First-principles data

1. Ba2Rh2Zn (R-3m), -0.8% biaxial strain in the (0001) plane: PBEsol (remark: doubtful: two programs disagree under PBEsol) ΔE vs. the undeformed cell -1.906 meV per atom
2. Hf3TiO8 (I-42m): PET-OMAD-S (machine-learned potential) atomic volume 11 Å³/atom
3. NbPt (P4/mmm, No. 123): RPA@r2SCAN formation energy -0.7 eV per atom
4. SrLaGe<sub>4</sub> (I-4m2, No. 119): r2SCAN ρ<sub>0</sub> × λ (∥ c) 26.16 10⁻¹⁶ Ω m²
5. Au<sub>2</sub>CdGeSe<sub>2</sub>S<sub>2</sub> (P1, No. 1): r2SCAN (remark: without LO-TO splitting) highest optical phonon frequency at Γ 404 cm⁻¹
6. GaPSe<sub>4</sub> (P-42c, No. 112), pressurized to 1.5 GPa: r2SCAN+D3(BJ) theoretical electronic band gap 1.5 eV
7. V2Pt3Pd (Pmm2): PBEsol electronic DOS in a window of about ±0.4 eV centered on the Fermi energy 0.730 states/eV per atom, G<sub>VRH</sub> 123.1 GPa, Young's modulus (Voigt–Reuss–Hill average) 319.7 GPa, ν<sub>VRH</sub> 0.299, longitudinal sound speed in the polycrystalline material 5.244 km/s, aggregate shear-wave velocity V<sub>S</sub> 2.810 km/s
8. AgCuCdSiSe<sub>4</sub> (I-4, No. 82), under uniaxial strain of +3.6% in the [110] direction, other dimensions fixed: HSE06 theoretical minimum vertical band gap 1.205 eV, ΔE vs. the undeformed cell 8.693 meV per atom, stress along the uniaxial loading direction (positive for tension) 3.094 GPa